compound  space group  theory  remark  result
Rb3SmTe6Tm2  C2/m  r²SCAN+rVV10  -  electron density-of-states effective mass 1.3 m_0; 300 K effective density of conduction-band states N_C 3.9e+19 cm^-3; energy offset of the second conduction band from the first 0.22 eV; hole mass 0.52 m_0; hole DOS mass m_dh 1.0 m_0; effective density of states for holes at T = 300 K 2.6e+19 cm^-3
Rh2PdB2  Cc  r2SCAN  -  L* (CIELAB colour) 72; a* (CIELAB colour) 6; yellowness (b*) 4; C* (CIELAB color) 7
Ag2AlCa8  C2/m  r2SCAN  -  average Bader volume of Ca 20.8 Å³; average Bader volume of Ag 62.3 Å³; average Bader volume of Al 72.5 Å³
CrGa2Ti6  P-62m  r2SCAN  -  volume 16 Å³ per atom
Ge3Lu5O  I4/mcm  r2SCAN  -  average Bader volume of Lu 16.1 Å³; average Bader volume of Ge 31.7 Å³; average Bader volume of O 12.8 Å³
InTe3Y4  Cmmm  r²SCAN+rVV10  -  computed VBM–CBM gap 0.0 eV
L12 InLa3  -  r2SCAN  -  site-averaged La spin moment (incl. induced contributions) 0.34 μ_B
Hf2Rh3Ir3  Pmmm  r2SCAN  -  Hf 5d orbital occupancy per atom 3.0; Hf 5d-band center vs. E_F (occupied states) -3.09 eV; Rh 4d orbital occupancy per atom 8.2; Rh 4d-band center vs. E_F (occupied states) -2.70 eV; Ir 5d orbital occupancy per atom 7.9; Ir 5d-band center vs. E_F (occupied states) -2.96 eV
Sr2Ir3Sb4  Fmmm  r2SCAN  -  imaginary part of the interband dielectric function at 3 eV 16; imaginary part of the interband dielectric function at 5 eV 7.7
BiS2Sc4  Cmcm  r2SCAN  -  spectral extent of optical hyperbolicity 0.00 eV; absorptive part ε_2 of the interband dielectric function averaged from 800 to 2500 nm 33
LaGa4Al  Cmcm  r2SCAN  -  optical absorption per unit volume of a small spherical particle in water between 400 and 700 nm 11 μm²/μm³; optical absorption per unit volume of a small spherical particle in water between 700 and 1350 nm 2.4 μm²/μm³
Ag6Ga3Mg2  P-1  r2SCAN  -  average QTAIM charge of Mg 1.56 e; average QTAIM charge of Ag -0.51 e; average QTAIM charge of Ga -0.01 e
Cl6CsPuSn  P312  r²SCAN+U  -  EFG tensor eigenvalue V_zz for Cs -1.89 ×10²¹ V/m²; asymmetry parameter of the electric field gradient at Cs 0.69; Cs quadrupolar coupling constant C_Q (absolute value) 0.157 MHz; highest-frequency Cs NQR line 0.032 MHz; EFG tensor eigenvalue V_zz for Sn 1.16 ×10²¹ V/m²; asymmetry parameter of the electric field gradient at Sn 0.13
BiSbU  P4/nmm  r²SCAN+rVV10  -  formation energy from the elements -0.4 eV/atom
PuTiBr6  C2/m  HSE06  -  computed E_g (direct) 2.56 eV
Gd5V2O12  C2  HSE06  -  computed E_g (direct) 2.92 eV
AsFeHf  P4/nmm  r2SCAN  -  volume 16 Å³ per atom
TbErW2N6  C2/c  r²SCAN shifted to the HSE06 gap  4f levels left out  lowest photon energy with direct absorption coefficient α_dir ≥ 1 μm⁻¹ 3.58 eV; computed absorption edge offset above E_g 0.21 eV; lowest photon energy with direct absorption coefficient α_dir ≥ 10 μm⁻¹ 3.72 eV; optical absorption coefficient for vertical transitions at a wavelength of 589 nm 0.00 per μm; limiting efficiency of a 0.5-micrometre-thick solar cell based on the direct absorption spectrum 0.9 %
Ag3RuSc2  P4/mmm  r2SCAN  -  average Bader volume of Sc 10.9 Å³; average Bader volume of Ru 24.9 Å³; average Bader volume of Ag 20.0 Å³
Cu5ZnGa2  I4/mmm  r2SCAN  -  shortest Cu–Cu distance 2.52 Å; d_NN(Cu–Zn) 2.52 Å; d_NN(Cu–Ga) 2.55 Å
AuPt2Zn3  P4/mmm  r2SCAN  -  imaginary part of the interband dielectric function at 0.5 eV 80; imaginary part of the interband dielectric function at 0.75 eV 41; imaginary part of the interband dielectric function at 1 eV 27; imaginary part of the interband dielectric function at 1.25 eV 21; imaginary part of the interband dielectric function at 1.5 eV 15; imaginary part of the interband dielectric function at 2 eV 8.8
AmCePo6  Amm2  r²SCAN+rVV10  -  worst-axis ρ_0λ 492 ×10⁻¹⁶ Ω m²; spin polarisation of the current -55 %
O6PaSiV  P312  r2SCAN  -  Curie-Weiss temperature θ_CW -32 K
SScSeY  R3m  r2SCAN  -  wavelength of the reflectance dip 390 nm; R_min at the reflectivity dip 15 %
Co9PdV2  P4/mmm  r2SCAN  -  spectral extent of optical hyperbolicity 0.00 eV; absorptive part ε_2 of the interband dielectric function averaged from 800 to 2500 nm 61
C2I12NY7  P-1  r²SCAN+rVV10  -  electron effective mass m* 1.90 m_0
Au2Cs2Te4U  C2/m  r²SCAN+rVV10  -  average QTAIM charge of Cs 0.78 e; average QTAIM charge of Au -0.47 e; average QTAIM charge of U 1.77 e; average QTAIM charge of Te -0.60 e
Pt12Sc3Zr  P4/mmm  r2SCAN  -  average Bader volume of Sc 9.1 Å³; average Bader volume of Zr 11.3 Å³; average Bader volume of Pt 17.9 Å³
Al3Sc2Zn  P63/mmc  r2SCAN  -  volume 18 Å³ per atom
Au2Pd6Zn  C2/m  r2SCAN  -  unscreened Drude plasma frequency ħω_p 4.39 eV; unscreened plasma energy (minimum over polarisation directions) 3.90 eV; −ε_1/ε_2 at 633 nm 0.54; fraction of incident sunlight absorbed by an opaque specimen 33 %; visible light transmission (VLT) through a 10 nm film 25 %; spectral extent of optical hyperbolicity 0.00 eV
Br8In6Sn  R-3  r²SCAN+rVV10  -  In 5s orbital occupancy per atom 1.9; centroid of the occupied In 5s PDOS (E_VBM = 0) -2.61 eV; In 5p orbital occupancy per atom 0.9; Sn 5s orbital occupancy per atom 1.9; centroid of the occupied Sn 5s PDOS (E_VBM = 0) -5.18 eV; Sn 5p orbital occupancy per atom 1.5
BaCrSeO6  C2  r2SCAN  -  O 2p orbital occupancy per atom 4.9; centroid of the occupied O 2p PDOS (E_VBM = 0) -3.32 eV